Computed values

Task: estimate the r2SCAN result for Cu7Ag (space group Fm-3m) (fixed Pd7Ag cell) (remark: doubtful).
Answer: polycrystalline shear modulus in the Voigt-Reuss-Hill approximation 25.81 GPa, Young's modulus (Voigt–Reuss–Hill average) 63.02 GPa, C44 35.89 GPa, νH 0.221, longitudinal sound speed in the polycrystalline material 3.087 km s⁻¹ and polycrystalline shear wave velocity 1.849 km s⁻¹

Task: estimate the SevenNet-0 (machine-learned potential) result for MnCo2Tl3 (space group P4/mmm).
Answer: K0 75 GPa

Task: estimate the r2SCAN result for LaSc5SiSe3S2 (space group Cm).
Answer: calculated band gap 0.0 eV

Task: estimate the r2SCAN result for CoPdAu2Sn4 (space group C2/m) (-1.6% (100) biaxial strain).
Answer: volume 20 Å^3/atom

Task: estimate the HSE06 result for full-Heusler ScPd2Pb.
Answer: calculated band gap 0.0 eV

Task: estimate the mBEEF result for Ni2CuAl3 (space group P3m1).
Answer: density of states within about 0.2 eV of the Fermi energy 0.409 states/eV per atom

Task: estimate the EAM (force field) result for MoCoPt2 (space group P4/mmm) (remark: without LO-TO splitting).
Answer: top zone-centre optical mode 223 cm^-1

Q: What does DD-RSH-CAM give for Ba2ZnO2Cl2 (space group C2/m)?
A: The calculated band gap is 7.0 eV.

Q: What does PBEsol give for CdV2O6 (space group P-31m)?
A: The formation enthalpy is -2.1 eV atom⁻¹.

Q: What does r²SCAN+rVV10 give for SiBr4 (space group C2/c) (remark: doubtful)?
A: The hole eff. mass (directional harmonic avg.) is 4.671 mₑ.

Task: estimate the PBEsol result for ReFeGe (space group P63/mmc).
Answer: total magnetic moment per atom 0.6 Bohr magnetons per atom

Task: estimate the PET-MAD-S 1.6 (machine-learned potential) result for SrCa2TeN4 (space group Pmn21).
Answer: volume 18 Å^3/atom

Q: What does PBEsol give for MoCoGaC (space group P63mc)?
A: The Debye temperature from elastic constants is 498.1 K.

Q: What does PET-OMat-S (machine-learned potential) give for MnTiVS4 (space group Cm)?
A: The K0 is 39 GPa.

Q: What does r2SCAN give for Pu4YCo3 (space group I4/mcm) (remark: doubtful)?
A: The total magnetic moment per atom is 2.6 Bohr magnetons per atom.

Q: What does r²SCAN+D3(BJ) give for PtNb2S6 (space group P1)?
A: The calculated band gap is 0.0 eV.

Q: What does r2SCAN give for C7H11NO5 (space group P-1) (-1% uniaxial deformation along [010])?
A: The calculated Eg (direct) is 3.015 eV.

Q: What does PBEsol give for LiBa2AgP2 (space group P-6m2)?
A: The lowest zone-centre optic mode frequency (negative when imaginary) is 67.82 cm^-1.

Task: estimate the EAM (force field) result for NiPd5 (space group C2/m) (remark: without LO-TO splitting).
Answer: top zone-centre optical mode 225 cm^-1

Task: estimate the r2SCAN result for Ta2W2Ru (space group I4/mmm).
Answer: density of states within about 0.2 eV of the Fermi energy 0.679 states/eV per atom, polycrystalline shear modulus in the Voigt-Reuss-Hill approximation 107.3 GPa, Young's modulus (Voigt–Reuss–Hill average) 285.1 GPa, C11 404.1 GPa, C12 246.6 GPa and C13 190.2 GPa

Task: estimate the MACE-MPA-0 (machine-learned potential) result for Sn3Ga (space group Pm-3m).
Answer: K0 55 GPa

Task: estimate the BEEF-vdW result for Hf2RuGe2 (space group P4/mbm).
Answer: calculated band gap 0.0 eV

Task: estimate the HSE06+D3 result for Cl (space group Cmce) (under 1.5 GPa pressure).
Answer: calculated band gap 4.3 eV

Q: What does r2SCAN give for V3NP (space group I4/mcm) (fixed Cr3NP cell)?
A: The average nearest-neighbor distance is 2.020 Å and the ⟨dNN⟩ (V site, 2-fold coordination) is 1.946 Å.